Q: What does RPBE give for C at the asymmetric 35.4° grain boundary (1 -4 1)/(-11 -4 5) (Σ27) in L12 Al3Sc (lowest-energy configuration from the search, coverage 1.88 nm⁻²) (remark: not checked against measurements)?
A: The total segregation energy divided by the number of solute atoms (from the most stable site in bulk Al3Sc, negative if bound) is -0.88 eV.